{"formula": "pristine W(211)", "case": "recoil ejection of W from the surface, outward normal kick, outermost W site with 8 W-W bonds to the surface, 0.98 nm² surface cell at 0 K", "xc": "r²SCAN molecular dynamics", "remark": "not checked against measurements; the free atom's calculated spin isn't the real one's", "estimated kinetic energy remaining in the outward motion of W once free of the surface, given a recoil of 10.59 eV [eV]": 0.44, "estimated kinetic energy remaining in the outward motion of W once free of the surface, given a recoil of 13.75 eV [eV]": 3.70}